Calculated properties

Compound  Functional  Energy above the parent binary compounds [meV per atom]
10 µm film of 4H-polytype Al3GaN4 doped to 8 × 10¹⁵ per cm³  GGA-PBEsol  12.8